Calculated properties

a-InGaZnO4 (low density, 5.24 g/cc), Zn atom (bonded to 4 O; 3.84 Å from the defect) at an O vacancy (charge +2; the missing O was bonded to 2 In and 1 Ga; nearest metals In at 2.4 Å, Ga at 2.5 Å, In at 2.6 Å, Ga at 3.2 Å and In at 3.4 Å) / HSE06 on r2SCAN geometries (remark: such values missed their lab check; a learned potential made the glass) / quadrupole coupling C_Q of ⁶⁷Zn 24.6 MHz